Simulation summary

Crystal & Space group & System & Theory & Result \\
\hline
Mg3Zn3S2Se4 & Cm & - & SevenNet-l3i5 (machine-learned potential) & lowest zone-center optical phonon frequency (negative if imaginary) 47.71 cm-1 \\
Al$_{5}$P$_{3}$As$_{2}$ & R3m & - & PET-OMat-S (machine-learned potential) & lowest zone-center optical phonon frequency (negative if imaginary) 57.64 cm-1 \\
K$_{2}$NaLiSSe & Pmm2 & -0.5% biaxial strain parallel to (100) & r²SCAN+D3(BJ) & lowest zone-center optical phonon frequency (negative if imaginary) 83.96 cm-1; ε$_{∞}$ (isotropic average) 3.475; directionally averaged long-wavelength refractive index 1.864 \\
TiNH & F$\bar{4}$3m & shear strain of +4.5% between the [001] and [110] directions & HSE03 & lowest zone-center optical phonon frequency (negative if imaginary) 212.9 cm-1 \\
Al$_{4}$GaN$_{5}$ & Immm & -1.2% biaxial strain parallel to (001) & r²SCAN+D4 & lowest zone-center optical phonon frequency (negative if imaginary) 180.3 cm-1; ε$_{∞}$ (isotropic average) 5.054; directionally averaged long-wavelength refractive index 2.248 \\
MoP & P-6m2 & +3% biaxial strain in the (11-20) plane & PET-OMat-S (machine-learned potential) & lowest zone-center optical phonon frequency (negative if imaginary) 322.3 cm-1 \\
ErPdSb & F$\bar{4}$3m & - & HSE06 hybrid DFT & lowest zone-center optical phonon frequency (negative if imaginary) 142.8 cm-1 \\
InGa$_{2}$AlAs$_{4}$ & Pmm2 & ε$_{biax}$ = +1.6% in the (001) plane, all other strains zero & PET-OMAD-S (machine-learned potential) & lowest zone-center optical phonon frequency (negative if imaginary) 51.61 cm-1 \\
Rb$_{2}$AsF$_{5}$ & I4mm & - & PET-MAD-S 1.6 (machine-learned potential) & lowest zone-center optical phonon frequency (negative if imaginary) 66.09 cm-1 \\
MgSe & P42/mnm & - & DFT-LDA & lowest zone-center optical phonon frequency (negative if imaginary) 20.83 cm-1 \\
Y$_{2}$SeH$_{4}$ & R$\bar{3}$m & lattice parameters set to Y$_{2}$SH$_{4}$ values & r2SCAN meta-GGA & lowest zone-center optical phonon frequency (negative if imaginary) 121.0 cm-1; ε$_{∞}$ (isotropic average) 7.478; directionally averaged long-wavelength refractive index 2.735 \\
Ni$_{3}$In$_{2}$Se$_{2}$ shandite & - & ε$_{biax}$ = -2.25% in the (11$\bar{2}$0) plane, all other strains zero & r2SCAN meta-GGA & lowest zone-center optical phonon frequency (negative if imaginary) 85.45 cm-1 \\